Ni9 Ti2 Zn1 [P4/mmm] | DFT (r2SCAN) | degree of spin polarisation around E_F: -40.31 % | maximum site-projected spin moment: 0.498 μ_B
Bi1 F6 Ni1 [R-3] | DFT (r2SCAN) (remark: doubtful) | degree of spin polarisation around E_F: -26.33 %
Ni3In [P63/mmc], Sn substituting for In, 1 in 6 | DFT-PBEsol (remark: doubtful: the average over energy may be far from the value at the Fermi level itself, and can even change the other way) | degree of spin polarisation around E_F: -11.94 %
HfCoPdIn [F-43m], Cu substituting for Pd, 1 in 8 | DFT-PBEsol (remark: doubtful: the average over energy may be far from the value at the Fermi level itself, and can even change the other way) | degree of spin polarisation around E_F: -7.35 %